First-principles data

1. hydrogen-terminated silicon (100)-(2×1) with singly capped dimer atoms, modified by adding 2.5 × 10¹⁴ cm⁻² of HF, recoil ejection of SiF3 from the surface, kick along the outward normal to the group SiF3 as a whole, which has 1 Si-Si bond to the surface and whose Si lies 0.93 Å below the highest atom, 1.18 nm² cell at 0 K, one trajectory after a recoil of 4.07 eV: r2SCAN molecular dynamics increase in potential energy at t = 17.8 fs 0.55 eV, increase in potential energy at t = 37.3 fs 1.33 eV, increase in potential energy at t = 59.8 fs 2.13 eV, increase in potential energy at t = 91.3 fs 3.00 eV, increase in potential energy at t = 140.8 fs 3.19 eV
2. reaction [Sn(HO2)(OH)3(H2O)2] + H2O2 ⇌ [Sn(HO2)2(OH)2(H2O)2] + H2O in aqueous solution, ligand, in any protonation state: peroxide: DLPNO-CCSD(T)/CBS//B3LYP-D4 plus ωB97M-V/SMD solvation with no outer waters (remark: not checked against measurements, and ωB97M-V/SMD's mean absolute error on binding constants is 8.1 log units) log Keq at 25 °C -1.9
3. freestanding monolayer h-BN with Ti substituted at the N site: r2SCAN+rVV10 (remark: the same atoms are lower as another defect; the conduction band edge is a weakly bound state; such values missed their lab check) (+1/+2) charge transition level below the CBM 6.33 eV, donor ionization energy (0/+1) 3.87 eV, (-1/0) charge transition level below the CBM 1.39 eV
4. bare Ni(111) substrate, ordered monolayer of the thiol C4H10S (R-SH → RS* + ½ H2, R = butyl): rev-vdW-DF2 (remark: this kind of calculation missed its lab check) molecular areal density of lowest energy per molecule (candidates 3.85, 4.81 and 5.5) 4.81 molecules/nm²
5. anatase TiO2 with 1 Ga for Ti and 1 V for Ti in 8 formula units, lowest arrangement found, stress-free, space group P-42m: r2SCAN+rVV10 (remark: not checked against measurements) fraction of O character at the top of the valence band 0.97, normalized projection of the CBM onto V atoms 0.77, normalized projection of the CBM onto O atoms 0.13, normalized projection of the CBM onto Ti atoms 0.08
6. antipolar orthorhombic (Pbca) Hf0.5Zr0.5O2 doped with 6.25 cat.% Ga, charge-compensated by oxygen vacancies on 1.56% of the O sites, clamped to the polar phase's (001) plane at +1% biaxial strain, in its own lowest orientation, one quasi-random Hf15Zr15Ga2O63 cell: LDA (remark: not checked against measurements) computed energy gap (counting any defect levels) 3.59 eV
7. zincblende SiGe, rhenium-on-silicon substitution, an ordered alloy, net spin 1 μB at charge 0 and 0 μB at charge -1: HISS (remark: such values missed their lab check) FWHM at 0 K of the luminescence from electron capture by a centre of charge 0 0.09 eV, spectral width of the emission at T = 0 K (h⁺ capture, initial q = -1) 0.09 eV
8. β-Si3N4, nitrogen self-interstitial, charge 0, spin 1/2, about Cs symmetry, nucleus: Si with 4 N at 1.70 to 1.71 Å, 2.81 Å from the atom with the most spin: r2SCAN on HSE06 geometries (remark: the isotropic part lacks core polarization) isotropic HFCC of ²⁹Si 19.7 MHz, silicon-29 dipolar hyperfine coupling constant (A∥ − A_iso)/2 0.27 MHz
9. sinoite (Si2N2O), carbon-on-nitrogen substitution paired with a nitrogen monovacancy, charge +3, spin 1/2, about C1 symmetry, nucleus: Si with 1 O at 1.61 Å and 3 N at 1.71 to 1.74 Å, 4.43 Å from the atom with the most spin: DD-PBE0 on HSE06 geometries (remark: the isotropic part lacks core polarization) isotropic HFCC of ²⁹Si -4.87 MHz, silicon-29 dipolar hyperfine coupling constant (A∥ − A_iso)/2 -0.63 MHz
10. fcc Cu Σ13 (320)[001] symmetric tilt GB with N at the boundary, 1.45 solute atoms per nm²: r2SCAN (remark: this method missed its lab check) segregation energy at the most stable site, relative to the most stable site in bulk Cu (negative = bound) -0.78 eV
11. amorphous SiO2 after drying, with 1.4 free OH/nm² and exposed, strained Si centers, surface Si atom (bonded to 3 O, and to N of the adsorbate; 0.9 Å below the adsorbate-free surface's top heavy atom) beside reacted Zr(NEtMe)4 (split into C9H24N3Zr (on O and Si) and C3H8N (on Si)), coverage 0.69 per nm²: r2SCAN on r2SCAN+rVV10 geometries (remark: one small patch, and a learned potential made the glass; the surface is metastable, as it has a lower form; other products may be lower) Bader charge on Si in the ground state 3.17 e, q_Bader(Si) with the core hole (hole charge included) 3.33 e
12. amorphous oxide of In and Ga in the atomic ratio 1:1, O atom (bonded to 2 In and 1 Ga; 3.05 Å from the defect) at an O vacancy (charge +2; the missing O was bonded to 1 In and 3 Ga; nearest metals In at 2.0 Å, Ga at 2.3 Å, Ga at 2.5 Å, Ga at 2.6 Å and Ga at 2.9 Å): r2SCAN (remark: such values missed their lab check; a learned potential made the glass) ¹⁷O quadrupole coupling C_Q (eQV_zz/h) 6.10 MHz, quadrupolar asymmetry 0.42
13. aqueous Ge-Si oxidation by CH3CO3H (SiGe cluster model: GeH3-SiH3), 3 further explicit waters, etchant at 1 mol/L, one-step oxidation: ωB97M-V/SMD//B3LYP-D4 (remark: this method missed its lab check; ωB97M-V's barriers for Ge and SiGe are far above those from measured etch rates) effective activation Gibbs energy at 25 °C (maximum rise above the lowest preceding minimum, reactants included) 113.8 kJ mol⁻¹, log10 of the reaction rate per bond in 1/s from the Eyring equation at 25 °C with 1 M etchant -7.1, common logarithm of the per-bond second-order rate constant k2 in L mol⁻¹ s⁻¹ (Eyring theory, 25 °C, infinite dilution) -7.1
14. wurtzite Al0.67Sc0.33N with Be on 18.8% of the cation sites and compensating vacancies on 6.25% of the N sites, stress-free, one quasi-random Al23Sc16Be9N45 cell, single domain: r2SCAN+rVV10 e33^clamped-ion -0.26 C m⁻², internal-strain contribution to the piezoelectric constant e33 2.97 C m⁻², clamped-ion C33 331 GPa
15. monoclinic ZrO2 [P21/c], C migration by the interstitial mechanism, path: the lowest for long-range travel within one plane, charge -2: DD-r2SCAN (remark: not checked against measurements) minimum eigenvalue of ΔPij = Pij(saddle) − ⟨Pij(ground state)⟩, averaged over orientations, P being the elastic dipole tensor (positive for expansion) -6.7 eV, ΔP2 (ΔP1 ≤ ΔP2 ≤ ΔP3), principal values of the saddle-point elastic dipole minus the orientation-averaged ground-state dipole, positive = expansive 1.0 eV, ΔP_max, largest principal elastic dipole of the transition state after subtracting the orientation-averaged ground-state dipole (positive for dilatation of the crystal) 9.7 eV
16. gas-phase reaction CH3N(CH3)CH2CHCH2 → HN(CH3)2 + CH2CCH2: optB88-vdW//PBE0-D3(BJ) (remark: not checked against measurements) molar enthalpy of reaction at 298 K 106.4 kJ mol⁻¹
17. capacitor at V = 0 (film: wurtzite AlN (0001), both electrodes: HfN (111) with Hf termination), 8 cation planes thick, rock-salt HfN strained to fit the film, abrupt single-domain model: PBEsol with a finer k-mesh on r2SCAN+rVV10 geometries (remark: the same calculation in HSE06 missed its lab check) electron Schottky barrier height with polarization pointing away from the interface 0.39 eV, electron injection barrier at the electrode to which the polarization points 1.88 eV, hole SBH at the interface on the tail side of the polarization vector 3.87 eV, p-type Schottky barrier with polarisation pointing towards the interface 2.38 eV
18. amorphous HfO2 with 6.7 F per nm², reaction Hf* + 4 F* + 3 HCl(g) → Hf vacancy + HfFCl3(g) + 3 HF(g) at a top Hf atom (originally bonded to 5 F and 1 O), 1.19 nm² cell: ωB97M-V//r2SCAN+rVV10 (remark: r2SCAN+rVV10 missed its lab check on which materials etch; one patch of a glass that a learned potential made; the surface is metastable, as it has a lower form) overall reaction energy, normalised to the number of atoms removed 5.05 eV
19. Mo(110) surface with a 1/2 ML (2×1) oxygen overlayer in threefold sites, surface O atom (bonded to 3 Mo, and to W of the adsorbate; 0.1 Å above the adsorbate-free surface's top heavy atom) beside reacted W(CO)6 (split into C5O5W (on Mo and O) and CO (on Mo)), coverage 0.89 per nm²: PBEsol ΔSCF on r2SCAN+rVV10 geometries (remark: its lab check passed, but had no case like this; other products may be lower) oxygen 1s electron binding energy below the Fermi level after calibration against a single experimental peak 531.07 eV
20. HF2⁻ attack on a GeH(SiH3)(OH)-SiH3 cluster representing SiGe with Ge–Si bond rupture in aqueous medium, 3 further explicit waters, etchant at 1 mol/L, direct path with no adduct: ωB97M-V/C-PCM//B3LYP-D4 (remark: this method missed its lab check) Gibbs free energy of the reactant complex relative to the separated reactants at 25 °C 21.3 kJ mol⁻¹, relative free energy of the TS (Ge-F formation, Ge-Si cleavage and H transfer, separated reactants = 0, 25 °C) 142.5 kJ mol⁻¹, G_rel of the product complex (25 °C, reference: infinitely separated reactants) -12.9 kJ mol⁻¹
21. surface reaction cyclo[C(CHCH2)CCHCHCH](ads) → cyclo[C(CHCH2)CCCHCH](ads) + H(ads) on Ru(10-15): rev-vdW-DF2 TS C···H distance (bond cleavage) 1.58 Å, magnitude of the TS imaginary frequency with the slab atoms held fixed 832 1/cm, q_ads(TS), net Bader charge -0.94 e, zero-point energy correction to the forward activation energy -0.14 eV
22. the aqueous cleavage of the Ge-H bond of GeH(SiH3)(OH)-H (a cluster model of SiGe) by F⁻, 3 further explicit waters, etchant at 1 mol/L, associative path: PBE0-D3(BJ)/SMD//B3LYP-D4 (remark: this method missed its lab check; no saddle was found, so a constrained structure stands in for it) Gibbs free energy change at 25 °C from the separated reactants to transition state 1 (Ge-F bond-forming step) 66.7 kJ mol⁻¹, G_rel(TS2) at 25 °C (Ge–H bond rupture, isolated reactants = 0) 145.5 kJ mol⁻¹
23. B2H6 on the hydroxylated (0001) surface of hexagonal La2O3 carrying 10.0 OH groups per nm², coverage 0.83 per nm², intact: ωB97M-V//r2SCAN+rVV10 (remark: not checked against measurements; one of several forms of this termination; the surface is metastable, as it has a lower form; at best metastable, as a reacted form is lower in r2SCAN+rVV10) binding energy to the surface (negative if bound) -0.39 eV
24. aqueous [Zn(C2H3N)(H2O)5]²⁺, octahedral, singlet, ligand bound by 1 N; ligand, in any protonation state: acetonitrile: ωB97M-V/SMD//B3LYP-D4 with no outer waters Wiberg bond index (WBI) for Zn–N(ligand) 0.15, smallest WBI between Zn and a coordinated water molecule 0.10, maximum zinc–water bond order (Wiberg) 0.11